DFT results

## Sr2ScRuO6 (P-1)
PBEsol results
reflectance (589 nm): 27.74 %
RI at 589 nm: 3.009
extinction coefficient at 589 nm: 0.765
RI at 193 nm: 2.220
extinction coefficient at 193 nm: 1.295

## tetragonal KAlSe<sub>2</sub> (I4/mcm, #140), -1.2% biaxial strain in the (001) plane
HSE06+BSE results
reflectance (589 nm): 17.66 %
RI at 589 nm: 2.450

## hexagonal Ni<sub>2</sub>AgCu<sub>2</sub>In (P-6m2, #187)
LDA results
reflectance (589 nm): 57.01 %
RI at 589 nm: 2.311
extinction coefficient at 589 nm: 3.246
RI at 193 nm: 1.210
extinction coefficient at 193 nm: 1.886

## tetragonal Rh<sub>4</sub>CuAl<sub>5</sub> (P4/mmm, #123)
MGGAC results
reflectance (589 nm): 54.20 %
RI at 589 nm: 2.324
extinction coefficient at 589 nm: 3.041
RI at 193 nm: 2.196
extinction coefficient at 193 nm: 1.857

## Cu2HgSnS4 (I-42m), at 4 GPa
PBEsol results
reflectance (589 nm): 28.22 %
RI at 589 nm: 2.904
extinction coefficient at 589 nm: 0.971
RI at 193 nm: 2.086
extinction coefficient at 193 nm: 1.877

## hexagonal TaCo<sub>3</sub> (P6<sub>3</sub>/mmc, #194)
BEEF-vdW results
reflectance (589 nm): 62.78 %
RI at 589 nm: 4.825
extinction coefficient at 589 nm: 4.234
RI at 193 nm: 1.007
extinction coefficient at 193 nm: 2.481

## orthorhombic TiS<sub>5</sub> (Cmcm, #63)
rev-vdW-DF2 results
reflectance (589 nm): 45.26 %
RI at 589 nm: 3.474
extinction coefficient at 589 nm: 2.317
RI at 193 nm: 1.259
extinction coefficient at 193 nm: 1.496

## Ni5TlAs (P4/mmm)
v2-sregTM results
reflectance (589 nm): 60.16 %
RI at 589 nm: 2.250
extinction coefficient at 589 nm: 3.468
RI at 193 nm: 1.757
extinction coefficient at 193 nm: 1.872

## CrSi2 (Fddd), +1.12% shear strain between [010] and [100]
PBEsol results
reflectance (589 nm): 47.73 %
RI at 589 nm: 4.022
extinction coefficient at 589 nm: 2.357
RI at 193 nm: 2.072
extinction coefficient at 193 nm: 3.958
lab value: CrSi2 (P6222): refractive index = 2.702 (at 590.4 nm, polycrystalline film)

## tetragonal ZrCuGe (P4/nmm, #129)
r2SCAN results
reflectance (589 nm): 47.46 %
RI at 589 nm: 3.598
extinction coefficient at 589 nm: 2.500
RI at 193 nm: 2.054
extinction coefficient at 193 nm: 2.215

## CuAlS2 (R3m)
PBEsol results
reflectance (589 nm): 27.47 %
RI at 589 nm: 3.132
extinction coefficient at 589 nm: 0.448
RI at 193 nm: 2.312
extinction coefficient at 193 nm: 2.140
lab value: CuAlS2 (chalcopyrite, I-42d): refractive index = 2.4

## orthorhombic GeSn<sub>6</sub>C (Amm2, #38)
r2SCAN results
reflectance (589 nm): 39.42 %
RI at 589 nm: 3.872
extinction coefficient at 589 nm: 1.353
RI at 193 nm: 0.789
extinction coefficient at 193 nm: 2.209